Simulation summary

When AlH3(N(CH3)3)* → AlH3* + N(CH3)3* on Rh(111) precovered with 11.9 Al per nm² (lateral cell area: 1.01 nm²) is calculated with r2SCAN+rVV10//rev-vdW-DF2 (remark: the same calculation in rev-vdW-DF2 missed its lab check on clean surfaces' barriers; the barrier may be too high, as the path starts above the reactants' lowest state; the saddle has no imaginary mode on a rigid slab; the surface itself rearranges; the layer rearranges into a higher form than its reference, and a lower one may exist; the search may have missed a lower arrangement of the layer; the saddle is mainly another motion than the bond's breaking; the slab's lower magnetic state isn't used; further bonds break past the saddle), the energy barrier for the surface reaction from the adsorbed initial state is 0.28 eV and the transition-state energy referenced to the vapour-phase reactant is -1.83 eV.

When the reaction Ru(PhEt)(chd)* → Ru(chd)* + PhEt* on Ru(10-15) precovered with 1.2 PhEt per nm² (1.69 nm² cell, PhEt: ethylbenzene, chd: 1,3-cyclohexadiene) is calculated with RPBE//rev-vdW-DF2 (remark: an adsorbate's ring lies on the surface, and has nearly left its metal; the saddle has no imaginary mode on a rigid slab), the energy barrier for the surface reaction from the adsorbed initial state is 0.13 eV.

When the reaction Ir(MeCp)(cod)* → Ir(cod)* + (MeCp)* on Ir(211) precovered with 7.7 O per nm² (1.82 nm² cell, cod: 1,5-cyclooctadiene) is calculated with rev-vdW-DF2 (remark: this method missed its lab check on clean surfaces' barriers; an adsorbed state may be short-lived), the energy barrier for the surface reaction from the adsorbed initial state is 0.25 eV.